Formula	Symmetry	System	Functional	Ionization energy [eV]
strontium calcium iridium oxide (Sr3CaIrO6)	R-3c	(11-20) face	r2SCAN	2.37
strontium cadmium oxide (SrCd3O4)	Cmmm	(2 0 1) face	r2SCAN	4.51
potassium lithium zinc oxide (KLiZnO2)	C2/m	(0 0 1) face	r2SCAN	3.07
SrSbO2Cl	Cmcm	(130) surface	r²SCAN+rVV10	5.22